GGA-PBE predicts that VMoAs2 (#187) has an electronic density of states near the Fermi level (within about 0.2 eV) of 1.024 states/eV per atom.
Experimentally, MnSb (P63/mmc) has an ordered moment of 3.3 μB (NiAs type, powder, for Mn, 293 K, magnetic form factor extrapolated to zero scattering vector, neutron diffraction). RPBE predicts that MnSb (#194) has an electronic density of states near the Fermi level (within about 0.2 eV) of 0.546 states/eV per atom, a spin polarization near E_F of -4.65 % and a highest spin moment of any atom of 3.561 μ_B.
GFN1-xTB (tight binding) gives GeC (I-4m2) an electronic density of states near the Fermi level (within about 0.2 eV) of 0.179 states/eV per atom.
GGA-PBE gives Bi4As (#139) (remark: doubtful) an electronic density of states near the Fermi level (within about 0.2 eV) of 0.654 states/eV per atom.
GGA-PBE gives RuIr (#187) ((10-10) biaxial strain, ε = +1%) an electronic density of states near the Fermi level (within about 0.2 eV) of 0.964 states/eV per atom, an average band velocity magnitude at E_F of 5.208 10⁵ m/s, a strain energy E_s of 5.847 meV atom⁻¹ and a mean in-plane stress (negative in compression) of 6.603 GPa.
LDA predicts that TaSnSe4 (P-3m1) has an electronic density of states near the Fermi level (within about 0.2 eV) of 0.346 states/eV per atom.
r²SCAN gives MnRhIn2 (#225) (at p = 3 GPa) an electronic density of states near the Fermi level (within about 0.2 eV) of 0.341 states/eV per atom, an average band velocity magnitude at E_F of 6.957 10⁵ m/s, a spin polarization near E_F of -6.66 % and a highest spin moment of any atom of 3.973 μ_B.
AM05 predicts that Al2B2N3Sb (#25) has an electronic density of states near the Fermi level (within about 0.2 eV) of 0.125 states/eV per atom.
LDA predicts that GaAlNAs (#156) has an electronic density of states near the Fermi level (within about 0.2 eV) of 0.140 states/eV per atom.
GGA-PBEsol gives TiPdAgAl (#216) (using the TiPdAgGa cell parameters) an electronic density of states near the Fermi level (within about 0.2 eV) of 0.534 states/eV per atom and an average band velocity magnitude at E_F of 2.410 10⁵ m/s.
GGA-PBEsol gives AuAg2In2 (Aea2) an electronic density of states near the Fermi level (within about 0.2 eV) of 0.416 states/eV per atom.
Measurements on Pt (fcc, Fm-3m) at ambient pressure find a melting point of 2046 K. r²SCAN predicts that Pt (Fm-3m) (at 3 GPa) has an electronic density of states near the Fermi level (within about 0.2 eV) of 1.722 states/eV per atom, an average band velocity magnitude at E_F of 4.427 10⁵ m/s and a m.p. of 1658 K.
r²SCAN+SOC predicts that Mg2PdIn (#216) has an electronic density of states near the Fermi level (within about 0.2 eV) of 0.236 states/eV per atom and an average band velocity magnitude at E_F of 11.45 10⁵ m/s.
GGA-PBE predicts that IrPtGeSi (#6) ((001) biaxial strain, ε = -3%) has an electronic density of states near the Fermi level (within about 0.2 eV) of 0.155 states/eV per atom, a strain energy E_s of 28.89 meV atom⁻¹ and a mean in-plane stress (negative in compression) of -10.10 GPa.
As measured, unstrained Ni3Fe (Cu3Au type, Pm-3m) has an ordered moment of 2.99 μB (for Fe, ordered state). revPBE predicts that Ni3Fe (#12) ((001) biaxial strain, ε = +0.5%) has an electronic density of states near the Fermi level (within about 0.2 eV) of 1.257 states/eV per atom, an average band velocity magnitude at E_F of 2.494 10⁵ m/s, a spin polarization near E_F of -74.22 %, a highest spin moment of any atom of 2.863 μ_B, a strain energy E_s of 0.308 meV atom⁻¹ and a mean in-plane stress (negative in compression) of 0.988 GPa.
GGA-PBE predicts that InAlSe3 (#194) (remark: doubtful) has an electronic density of states near the Fermi level (within about 0.2 eV) of 0.017 states/eV per atom.